{"formula": "amorphous In-Ga-Zn oxide (In:Ga:Zn = 2:1:3)", "case": "In atom (bonded to 5 O at 2.08 to 2.19 Å), defect-free, quenched sample 5", "xc": "r2SCAN with semicore states", "remark": "such values missed their lab check, which had only other elements; a learned potential made the glass", "¹¹⁵In NMR quadrupolar coupling parameter C_Q [MHz]": 188}